At the r²SCAN level, InRh$_{5}$Mg$_{2}$Si$_{2}$ (P4/mbm) shows an E$_{f}$ of -0.74 eV per atom.

According to r2SCAN+U, UGa$_{2}$BaBr$_{8}$ (P2/m) has an E$_{f}$ of -1.44 eV per atom.

At the r²SCAN level, MnFeCo14 (Cmmm) shows an E$_{f}$ of -0.06 eV per atom.

At the r2SCAN+rVV10 level, SnRbSbI$_{6}$ (P312) shows an E$_{f}$ of -0.69 eV per atom.

According to r2SCAN+rVV10, AgFr$_{2}$Cl$_{5}$ (I4mm) has an E$_{f}$ of -1.41 eV per atom.

At the r2SCAN+U level, SrFe$_{2}$Se$_{4}$O$_{12}$ (P2/m) shows an E$_{f}$ of -1.45 eV per atom.

At the r2SCAN+rVV10 level, Cu$_{2}$KP$_{2}$S$_{6}$ (C2/m) shows an E$_{f}$ of -0.49 eV per atom.

At the r²SCAN level, EuFe2P2 (No. 139) shows an E$_{f}$ of -0.82 eV per atom.